Simulation summary

According to r²SCAN, the Ti_Cu–Cl_Cu defect pair in Cu (Fm-3m) (108-site supercell, 4.00 Å apart, on lattice sites 3.57 Å apart, sharing no host neighbours) (remark: this method missed its lab check on indium's pairs in Cu and Ag) has a pair binding energy (positive when binding is favorable) of -0.160 eV.